- loss of one H atom from adsorbed Si$_3$H$_8$ to the surface, forming SiH$_3$SiHSiH$_3$* and H*, on Si-terminated Mo$_5$Si$_3$(110): rev-vdW-DF2 (remark: it probably has a faster way to split; a reactant or product has no intact minimum) stretched Si-H bond length in the TS geometry (bond breaking) 2.96 Å, ν$_{imag}$ of the transition state (magnitude, slab frozen) 566 cm^-1, transition-state net Bader charge of the adsorbate -1.09 e
- clean W(110), surface W atom (bonded to 10 W, and to O of the adsorbate; 0.1 Å above the adsorbate-free surface's top heavy atom; one of 2 alike) beside intact adsorbed W(CO)6, adsorbed at an areal density of 0.88/nm²: RPBE ΔSCF on r2SCAN+rVV10 geometries (remark: its lab check passed, but had no case like this; partly dissociated, with a bond stretched by over 18%; at best metastable, as a reacted form is lower) E$_B$(W 4f7/2) (E$_F$ = 0, calibrated to one experimental line) 31.37 eV, W 4f7/2 BE shift from the substrate signal -0.02 eV
- m-ZrO$_2$, N$_\text{i}$ defect, total spin moment of 0 μB in the +3 charge state and 1 μB in the +2 charge state: HISS (remark: such values missed their lab check) ΔE$_{rel}$ at q = +3, initial geometry q = +2 1.44 eV, S$_{HR}$ in charge state +3, from the geometry of charge state +2 27, effective harmonic phonon energy of the q = +3 potential energy curve in the +3/+2 configuration coordinate diagram 50 meV, ΔE$_{rel}$ at q = +2, initial geometry q = +3 1.50 eV, S$_{HR}$ in charge state +2, from the geometry of charge state +3 29, effective harmonic phonon energy of the q = +2 potential energy curve in the +3/+2 configuration coordinate diagram 48 meV
- Ta$_2$N (P-31m), bound C–vacancy pair, with the vacancy on the N site,, energetically most favorable N site: RPBE on rescaled r2SCAN geometries (remark: not checked against measurements; the lowest interstitial has a host atom off its site, which may take a high barrier to reach; in the undisturbed crystal it would dissolve less, bind to vacancies more strongly and perhaps move faster) log₁₀(N$_{vac}$/N$_{host}$) for a trapped C fraction of 0.5 at T = 100 °C -28.2, log₁₀(N$_{vac}$/N$_{host}$) for a trapped C fraction of 0.5 at T = 400 °C -15.5, log₁₀(N$_{vac}$/N$_{host}$) for a trapped C fraction of 0.5 at T = 800 °C -9.6
- clean Ir(111), band of the antisymmetric deformation of CH3 bonded to C (mixed with the bend of CH bonded to two C and Pt; one mode per cell) at the reacting site after the step Pt(MeCp)Me3 → Pt(MeCp)Me2* + Me*, 1.0 nm² surface cell: PBEsol (remark: not checked against measurements; other bonds also changed, which the equation doesn't show; the product may have lower forms) IR intensity per cell with the field normal to the surface 0.2 km/mol
- Ni$_2$Si (Pnma), vacancy-mediated migration of Be, substitutional on the Ni site, paired with a Ni vacancy, b < a < c setting: PBEsol on r2SCAN geometries (remark: the same calculation in r2SCAN missed its lab check) activation energy of diffusion at a fixed vacancy concentration 1.19 eV
- MoSi$_2$ (I4/mmm), vacancy-mediated migration of Co, substitutional on the Si site, paired with V_Si: r2SCAN Bader charge of Co in the lowest-energy configuration 0.13 e, magnetic moment of the cobalt atom in the minimum-energy configuration 1.72 Bohr magnetons, relaxation volume in the lowest-energy state -1.7 Å^3, shortest Co–Mo interatomic distance in the most stable configuration 2.45 Å, shortest Co–Si interatomic distance in the most stable configuration 2.51 Å
- baddeleyite-type HfO$_2$, Ba$_\text{Hf}$-F$_\text{i}$ pair, charge 0, spin 1/2, about C1 symmetry, nucleus: O with 3 Hf at 2.06 to 2.18 Å and 1 Ba at 2.52 Å, 4.79 Å from the atom with the most spin: HSE06 (remark: a lower, rearranged state exists) ¹⁷O HFC principal value A$_{ii}$ (lowest in magnitude) -2.67 MHz, ¹⁷O A-tensor eigenvalue of intermediate magnitude -2.69 MHz, ¹⁷O HFC principal value A$_{ii}$ (greatest in magnitude) -10.0 MHz, core correction A$_{1c}$ to the ¹⁷O Fermi-contact hyperfine coupling 1.99 MHz
- gaseous CoCp(CO)(thf)⁻, in loosely held pieces, anion of: carbonyl(cyclopentadienyl)(tetrahydrofuran)cobalt: ωB97M-V//ωB97X-D3(BJ) (remark: spin-contaminated) multiplicity of the electronic ground state 2
- oxidation of the In–P bond in the InP cluster model In(OH)$_2$(H$_2$O)-PH$_2$ by H$_2$O$_2$ in aqueous solution, without extra explicit H₂O, c(etchant) = 1 mol/L, stepwise oxidation route: ωB97M-V/C-PCM//B3LYP-D4 (remark: this method missed its lab check; B3LYP-D4 and ωB97M-V disagree, so the saddle may be misplaced; probably too high, as this functional overestimates saddles with a long O-O bond; the metal has fewer neighbors than in many solids, so may react far more easily than its film; the metal may hold too few waters; ωB97M-V's barriers on metals are below measured ones) ΔG‡ at 25 °C (maximum rise in G from the reactants or any prior minimum) 121.7 kJ/mol, log10 of the reaction rate per bond in 1/s from the Eyring equation at 25 °C with 1 M etchant -8.5
- diamond-cubic Ge (Fd-3m), Al on Ge's site next to Sb on Ge's site, at the measured lattice, charge 0, C3v symmetry: HSE06 mean bond length d_Al–Ge from the defect Al to its 3 nearest Ge atoms (64-atom host supercell, 1×1×1 k-mesh) 2.423 Å
- theta-Al$_2$O$_3$, Si$_\text{Al}$-H$_\text{i}$ pair, charge +1, spin 1/2, on the Al site with 4 O at a mean 1.77 Å, about C1 symmetry, nucleus: Al with 6 O at 1.86 to 1.99 Å, 4.0 Å from the atom with the most spin: HSE06 (remark: this charge is never the stable one) ²⁷Al nuclear quadrupole coupling constant (NQCC) 3.60 MHz, quadrupolar asymmetry parameter η$_Q$ 0.27, Voronoi spin population of the atom 0.006 electrons, s contribution to the site's PAW-sphere spin magnetisation 0.002 electrons, N$_p$↑ − N$_p$↓ in the atom's PAW sphere 0.003 electrons, d contribution to the site's PAW-sphere spin magnetisation 0.001 electrons
- NO* → N* + O* on Al-terminated Ni$_2$Al$_3$(10-11): RPBE//rev-vdW-DF2 barrier height from the adsorbed reactant to the transition state 0.05 eV
- a-InGaZnO (In:Ga:Zn = 3:1:1), Zn atom (with a share of the trapped electrons; neighbours O at 1.95 and 2.04 Å; H at 1.68 Å; nearest metal In at 2.57 Å; 1.68 Å from the defect) at an O vacancy holding one H (charge -1; as H on metal; the missing O was bonded to 2 In and 2 Zn; nearest metals Zn at 1.7 Å, Zn at 1.9 Å, In at 2.4 Å, Zn at 2.5 Å and Ga at 3.2 Å): LAK ΔSCF on r2SCAN geometries (remark: not checked against measurements; a learned potential made the glass; it may ionize in a larger cell; metals trap two of the electrons, and in HSE06 such forms are almost never as stable as charge +1; includes a lasting rearrangement of the glass; without the cell's charged background, about 0.2 eV higher per unit of positive charge) E$_B$(Zn 2p) − ⟨E$_B$(Zn 2p, defect-free film)⟩ 0.08 eV
- bare (110) surface of RuAl, ordered monolayer of the alkyne C12H5F17 (R-C≡CH → RCC* + ½ H2, R = 1H,1H,2H,2H-perfluorodecyl), 2-molecule cell, 3.19 molecules/nm²: BEEF-vdW on rev-vdW-DF2 geometries (remark: this kind of calculation missed its lab check; r2SCAN+rVV10's magnetism here may be an artefact; such changes were mostly too negative) work-function modification Δϕ due to the coating 1.08 eV
- unsupported 6-cation-layer ZrO$_2$ (-111) slab cleaved from the monoclinic P21/c phase, without passivation, 1 Hf_Zr per 44 Å² cell, dopants in the top cation layer: PBEsol on r2SCAN+rVV10 geometries (remark: not checked against measurements) solution energy (taking up monoclinic HfO2 and giving off monoclinic ZrO2) 0.068 eV per Hf, ΔE$_{vac}$(doped) − ΔE$_{vac}$(undoped) with ΔE$_{vac}$ taken as dopant-side face minus far face 0.05 eV
- bixbyite In2O3 (Ia-3), Cd on In's site, charge +1, spin 1, on the In site with 6 O at a mean 2.19 Å, about C2 symmetry, nucleus: In with 6 O at 2.15 to 2.27 Å, 2.27 Å from the atom with the most spin, mean of 2 alike: DD-PBE0 on HSE06 geometries (remark: a lower, rearranged state exists; the isotropic part lacks core polarization) isotropic hyperfine coupling constant a$_{iso}$ for ¹¹⁵In -39.5 MHz, b(¹¹⁵In) (A∥ = a + 2b) -0.70 MHz
- the reaction CH3C(O)CHC(CH2)O* + O* → CH2C(O)CHC(CH2)O* + OH* on Rh(100): rev-vdW-DF2 (remark: a lower path, on which other bonds change too, may exist) stretched C-H bond length in the TS geometry (bond breaking) 1.39 Å, H-O separation at the saddle point for the nascent bond 1.21 Å, ν$_{imag}$ of the transition state (magnitude, slab frozen) 1135 cm^-1, transition-state net Bader charge of the adsorbate -1.38 e, E$_{ZPE}$(TS) − E$_{ZPE}$(IS) -0.11 eV
- h-BN, Si$_\text{B}$ defect, total spin moment of 0 μB in the +1 charge state and 1 μB in the 0 charge state: r2SCAN offset ΔQ of the potential energy curve minima for charge states +1 and 0 5.65 amu^½ Å, largest shift in atomic position between the relaxed +1 and 0 charge states 0.84 Å
- bare Ni(111), ordered monolayer of the phosphonic acid C10H6F17O3P (R-PO(OH)2 → RPO3H* + ½ H2, R = 1H,1H,2H,2H-perfluorodecyl): BEEF-vdW on rev-vdW-DF2 geometries (remark: not checked against measurements; a small difference, which magnifies errors) ΔE$_{rxn}$ per additional molecule for a coverage change from 2.40 to 2.75 nm⁻² (exothermic if negative) -0.2 eV, ΔE$_{rxn}$ per additional molecule for a coverage change from 2.75 to 3.21 nm⁻² (exothermic if negative) -3.5 eV
- Al$_7$BN$_8$ (Cm), Re$_\text{Al}$ defect, ordered alloy, Wyckoff position 4b coordinated by 4 N atoms at 1.90 Å on average, using elemental reservoirs: r2SCAN with HSE06 band edges (remark: not checked against measurements) formation energy with the Fermi level at midgap 6.03 eV, stable charge state q at midgap E$_F$ 1 e
- amorphous Ga2O3, O atom (bonded to 3 Ga; 2.79 Å from the defect) at interstitial H (charge +1; as a hydroxyl; nearest metals Ga at 2.3 Å, Ga at 2.3 Å, Ga at 2.5 Å, Ga at 2.5 Å and Ga at 3.1 Å): r2SCAN (remark: such values missed their lab check; a learned potential made the glass) ¹⁷O quadrupolar coupling constant C_Q 5.95 MHz, η$_Q$ 0.56
- the gas-phase dissociation Co(NH2)(cod)⁺ → Co(cod)⁺ + NH2, cod: 1,5-cyclooctadiene: ωB97M-V//ωB97X-D3(BJ) (remark: not checked against measurements) dissociation energy (T = 0 K) 2.54 eV
- formation of [GaI$_2$(H$_2$O)$_4$]⁺ from [GaI(H$_2$O)$_5$]²⁺ and I⁻ in water with loss of H$_2$O: PBE0-D3(BJ)/SMD//B3LYP-D4 with 12 explicit outer waters (remark: the same calculation in ωB97M-V/SMD missed its lab check; the method's mean absolute error on like measurements is 3.3 log units) log K for binding at 25 °C -4.1